When the (001) surface of Ti2Be2Ga (Cmmm) (slab: large) is calculated with the study of adsorption in BEEF-vdW (on RPBE's structures), the spread of the adsorption energy of H over BEEF-vdW's ensemble is 0.10 eV.
We ran the study of adsorption in BEEF-vdW (on RPBE's structures) on a (103) slab of Cu₄YCaSi₄ (P4/mmm, #123) and found that its spread of the adsorption energy of H over BEEF-vdW's ensemble is 0.06 eV, its spread of the adsorption energy of S over BEEF-vdW's ensemble is 0.14 eV and its spread of the adsorption energy of H less that of S over BEEF-vdW's ensemble is 0.10 eV.
We ran the study of adsorption in BEEF-vdW (on RPBE's structures) on a (001) slab of MnSc₃C₄ (Immm, #71) and found that its spread of the adsorption energy of H over BEEF-vdW's ensemble is 0.10 eV, its spread of the adsorption energy of N over BEEF-vdW's ensemble is 0.12 eV and its spread of the adsorption energy of H less that of N over BEEF-vdW's ensemble is 0.14 eV.
We ran the study of adsorption in BEEF-vdW (on RPBE's structures) on the (001) surface of MnFe4SiB2 (I4/mcm) and found that its spread of the adsorption energy of H over BEEF-vdW's ensemble is 0.06 eV, its spread of the adsorption energy of Cl over BEEF-vdW's ensemble is 0.16 eV and its spread of the adsorption energy of H less that of Cl over BEEF-vdW's ensemble is 0.16 eV.
We ran the study of adsorption in BEEF-vdW (on RPBE's structures) on a (201) slab of CdAu₂Th₂ (P4/mbm, #127) and found that its spread of the adsorption energy of H over BEEF-vdW's ensemble is 0.12 eV, its spread of the adsorption energy of CO over BEEF-vdW's ensemble is 0.28 eV and its spread of the adsorption energy of H less that of CO over BEEF-vdW's ensemble is 0.20 eV.
We ran the study of adsorption in BEEF-vdW (on RPBE's structures) on a (116) slab of Pd₃Sr₂P₃ (Immm, #71) and found that its spread of the adsorption energy of H over BEEF-vdW's ensemble is 0.08 eV, its spread of the adsorption energy of S over BEEF-vdW's ensemble is 0.12 eV and its spread of the adsorption energy of H less that of S over BEEF-vdW's ensemble is 0.09 eV.
We ran the study of adsorption in BEEF-vdW (on RPBE's structures) on the (11-2) surface of Pd7Te3 (C2/m) and found that its spread of the adsorption energy of H over BEEF-vdW's ensemble is 0.12 eV, its spread of the adsorption energy of S over BEEF-vdW's ensemble is 0.21 eV and its spread of the adsorption energy of H less that of S over BEEF-vdW's ensemble is 0.13 eV.
We ran the study of adsorption in BEEF-vdW (on RPBE's structures) on a (100) slab of Ni₃Si₂ (Cmcm, #63) and found that its spread of the adsorption energy of H over BEEF-vdW's ensemble is 0.10 eV, its spread of the adsorption energy of S over BEEF-vdW's ensemble is 0.28 eV and its spread of the adsorption energy of H less that of S over BEEF-vdW's ensemble is 0.22 eV.